Calculated properties

HSE06 gives TlCoCrF6 (space group Cm) a calculated electronic band gap of 3.82 eV. r²SCAN gives Pt3Cu2Zn (space group #164) an imaginary part of the interband dielectric function at 0.5 eV of 36, an imaginary part of the interband dielectric function at 0.75 eV of 28, an imaginary part of the interband dielectric function at 1 eV of 28, an imaginary part of the interband dielectric function at 1.25 eV of 33, an imaginary part of the interband dielectric function at 1.5 eV of 29 and an imaginary part of the interband dielectric function at 2 eV of 24.